## trigonal SnAgAuPd2 (P3m1, #156)
PBEsol results
resistivity times mean free path, ρλ (in the basal plane): 9.951 10⁻¹⁶ Ω m²
resistivity times mean free path, ρλ (along c): 11.94 10⁻¹⁶ Ω m²
Poisson's ratio (Hill average): 0.413
longitudinal speed of sound in a polycrystal: 3.715 km/s
transverse speed of sound in a polycrystal: 1.429 km/s
elastic Debye temperature: 182.8 K

## trigonal SnGaSrH (P3m1, #156), +1.6% equibiaxial strain in (0001), other strain components zero
PBEsol results
mean distance to the nearest neighbour: 2.193 Å
shortest distance from Ga to its first shell of neighbours: 1.734 Å
longest distance from Ga to its first shell of neighbours: 1.734 Å